1. freestanding HfO₂ membrane with (100) faces and 6 cation layers, derived from the antipolar orthorhombic Pbca polymorph, 4 adsorbed H₂O per face per 26 Å² surface unit cell, indices based on a 10.0 × 5.2 × 5.0 Å unit cell: r2SCAN+rVV10 (remark: not checked against measurements) cation Bader charge averaged over cation layer 1 on both sides (layer 1 = outermost) 2.66 e, cation Bader charge averaged over cation layer 2 on both sides (layer 1 = outermost) 2.66 e, cation Bader charge averaged over cation layer 3 on both sides (layer 1 = outermost) 2.66 e
2. substrate-free Hf₀.₅Zr₀.₅O₂ film 8 cation layers thick, cut parallel to the (1̄01) plane of the monoclinic P21/c crystal, alternating Hf/Zr layers, coverage of 4 H₂O per 35 Å² surface cell on each side: r2SCAN+rVV10 (remark: not checked against measurements) cation Bader charge averaged over cation layer 1 on both sides (layer 1 = outermost) 2.68 e, cation Bader charge averaged over cation layer 2 on both sides (layer 1 = outermost) 2.66 e, cation Bader charge averaged over cation layer 3 on both sides (layer 1 = outermost) 2.66 e, cation Bader charge averaged over cation layer 4 on both sides (layer 1 = outermost) 2.66 e
3. substrate-free ZrO₂ film 6 cation layers thick, cut parallel to the (010) plane of the monoclinic P21/c crystal, adsorbate density 1 HF/27 Å² on each face: r2SCAN+rVV10 (remark: not checked against measurements) cation Bader charge averaged over cation layer 1 on both sides (layer 1 = outermost) 2.68 e, cation Bader charge averaged over cation layer 2 on both sides (layer 1 = outermost) 2.67 e, cation Bader charge averaged over cation layer 3 on both sides (layer 1 = outermost) 2.67 e